| compound | case | functional | remark | result |
|---|---|---|---|---|
| the reaction H2* → 2 H* on Si-terminated TaSi2(10-12) precovered with 15.7 H per nm² | 1.53 nm² cell | optB88-vdW//rev-vdW-DF2 | the same calculation in rev-vdW-DF2 missed its lab check on clean surfaces' barriers; the layer has a lower arrangement that the search missed; the surface itself rearranges; counts from the reactant's rearranged layer; the search may have missed a lower arrangement of the layer; DFT didn't follow the whole path | saddle-point energy with respect to the gaseous reactant 0.99 eV |
| N at the Σ7 (321)[-111] symmetric tilt grain boundary in fcc Cu | one solute atom per 0.96 nm² | GGA-PBEsol | only its sign in r2SCAN was checked against measurements | Rice-Wang change in work of separation per solute atom, solute left in its as-cleaved position (negative if embrittling) -0.45 eV |